Fe$_{10}$O$_{11}$F$_{9}$ (Pm) by r2SCAN+U → energy above hull 34 meV/atom, density 4.58 g/cm³
C$_{10}$H$_{10}$N$_{2}$NiS$_{8}$ (P2$_{1}$/c) by r2SCAN+rVV10 → mean Bader charge (N) -1.28 e, mean Bader charge (H) 0.05 e, mean Bader charge (Ni) 0.58 e, mean Bader charge (C) 0.01 e, mean Bader charge (S) 0.18 e
Sn$_{2}$Ga$_{3}$IrLa$_{3}$ (P$\bar{6}$2m) by r2SCAN meta-GGA → electrons per atom (filled shells, Ga 4s) 1.2, band centre from the Fermi level (filled shells, Ga 4s) -6.52 eV, electrons per atom (filled shells, Ga 4p) 2.0, band centre from the Fermi level (filled shells, Ga 4p) -3.17 eV, electrons per atom (filled shells, Sn 5s) 1.3, band centre from the Fermi level (filled shells, Sn 5s) -7.41 eV
C$_{32}$H$_{34}$ (P$\bar{1}$) by HSE06 hybrid DFT → theoretical least direct gap 4.82 eV, theoretical band gap with spin-orbit coupling 4.82 eV
RhTa$_{6}$Ti (Amm2) by r2SCAN meta-GGA → absorption of a small sphere in water (400 to 700 nm) 14 μm²/μm³, absorption of a small sphere in water (700 to 1350 nm) 4.0 μm²/μm³
NpLiK$_{2}$S$_{4}$ (P2/m) by r2SCAN meta-GGA → nearest neighbours (Np–S) 2.51 Å, nearest neighbours (Li–S) 2.68 Å, nearest neighbours (K–S) 3.10 Å
NiV$_{2}$Ge (P2$_{1}$/m) by r2SCAN meta-GGA → nearest neighbours (Ni–Ge) 2.49 Å, nearest neighbours (V–Ni) 2.52 Å, nearest neighbours (V–Ge) 2.53 Å
GaPtRuHf (I$\bar{4}$m2) by r2SCAN meta-GGA → states at Fermi level with spin-orbit coupling 0.23 per eV per atom
In$_{4}$SrS$_{7}$ (Pmmn) by r2SCAN+rVV10 shifted to the HSE06 gap → refractive index at long wavelengths 2.42, electronic permittivity 5.88, refractive index at 589 nm 2.59, birefringence at long wavelengths 0.096, birefringence at 589 nm 0.107, onset of direct absorption at 1 per μm 2.95 eV
Fe$_{2}$MnCr (Immm) by r2SCAN meta-GGA → electrons per atom (filled shells, Cr 3d) 5.1, band centre from the Fermi level (filled shells, Cr 3d) -2.97 eV, electrons per atom (filled shells, Mn 3d) 5.7, band centre from the Fermi level (filled shells, Mn 3d) -2.82 eV, electrons per atom (filled shells, Fe 3d) 6.7, band centre from the Fermi level (filled shells, Fe 3d) -2.80 eV
Ca4Cu2Ag5 (P2/m) by r2SCAN meta-GGA → elastic constant (C11) 78.6 GPa, elastic constant (C12) 39.5 GPa, elastic constant (C13) 37.1 GPa, elastic constant (C22) 62.2 GPa, elastic constant (C23) 38.6 GPa, elastic constant (C33) 88.3 GPa
La3CoGe (P21/m) by r2SCAN meta-GGA → reflectance (450 nm) 52 %, reflectance (550 nm) 52 %, reflectance (633 nm) 51 %, reflectance (650 nm) 51 %